DFT results

Ruddlesden-Popper Fe₂Sr₃O₆, (110) plane strained biaxially by +1.2%
functional: rigid-ion Morse (force field)
strain energy per atom: 2.979 meV/atom
average of the two in-plane principal stresses (tension taken as positive): 2.792 GPa

ordered HgSe₀.₅Te₀.₅ (space group R3m), (101̄0) plane strained biaxially by +3%
functional: DFT-PBEsol
strain energy per atom: 10.61 meV/atom
average of the two in-plane principal stresses (tension taken as positive): 1.817 GPa

Ga₄InAlAs₆ (space group Cm), (001) plane strained biaxially by +2.4%
functional: DFT-PBE
strain energy per atom: 11.52 meV/atom
average of the two in-plane principal stresses (tension taken as positive): 2.853 GPa

Al3ScN4 (space group P-43m), -0.8% uniaxial strain along [110]
functional: DFT-PBE
strain energy per atom: 0.551 meV/atom
σ_uniaxial (tensile > 0): -1.809 GPa

LuRbSe₂ (space group R3̄m), +4.5% shear deformation between [112̄0] and [11̄00]
functional: DFT-PBE
strain energy per atom: 5.083 meV/atom
shear stress: 1.207 GPa

Ag₈YK (space group C2/m), -4.5% (001) biaxial strain, out-of-plane dimension fixed
functional: MACE-MPA-0 (machine-learned potential)
strain energy per atom: 34.96 meV/atom
average of the two in-plane principal stresses (tension taken as positive): -6.126 GPa

MnFePtNi (space group Pmmm), +1.5% biaxial strain in the (001) plane, other dimensions held
functional: PET-OMat-S (machine-learned potential)
strain energy per atom: 5.020 meV/atom
average of the two in-plane principal stresses (tension taken as positive): 4.025 GPa

Sn3Ge2SiN8 (space group C2/m), +2% uniaxial strain along [001]
functional: PET-OMat-S (machine-learned potential)
strain energy per atom: 4.477 meV/atom
σ_uniaxial (tensile > 0): 6.213 GPa

AlRu₅Ta₂Ti₂ (space group Amm2), under uniaxial strain of -2% in the [001] direction
functional: DFT-PBEsol
strain energy per atom: 5.303 meV/atom
σ_uniaxial (tensile > 0): -5.699 GPa

WSnO₅ (space group Pm), under uniaxial strain of +1.2% in the [100] direction
functional: DFT-PBE
strain energy per atom: 0.694 meV/atom
σ_uniaxial (tensile > 0): 1.382 GPa

Mo₃ZrS₈ (space group Pmm2), (010) plane strained biaxially by -1.2%
functional: PBE+D3(BJ)
strain energy per atom: 4.308 meV/atom
average of the two in-plane principal stresses (tension taken as positive): -3.048 GPa

SrBaRu2O6 (space group P4/mmm), -1% biaxial strain in the (001) plane
functional: MACE-MPA-0 (machine-learned potential)
strain energy per atom: 1.784 meV/atom
average of the two in-plane principal stresses (tension taken as positive): -2.235 GPa

ordered Hf₀.₂₅Ti₀.₇₅N (space group P4/mmm), (001) plane strained biaxially by +1%
functional: GFN1-xTB (tight binding)
strain energy per atom: 2.796 meV/atom
average of the two in-plane principal stresses (tension taken as positive): 4.251 GPa

anhydrite II (CaSO₄), under uniaxial strain of +0.8% in the [100] direction
functional: DFT-r2SCAN
strain energy per atom: 0.166 meV/atom
σ_uniaxial (tensile > 0): 1.015 GPa

Fe2O3 (space group R-3c), -1.5% biaxial strain in the (0001) plane
functional: DFT-PBEsol
remark: doubtful
strain energy per atom: 4.098 meV/atom

Co₁₂WNbTa₂ (space group I4/mmm), (001) plane strained biaxially by -0.8%
functional: PET-OMAD-S (machine-learned potential)
strain energy per atom: 1.705 meV/atom
average of the two in-plane principal stresses (tension taken as positive): -3.016 GPa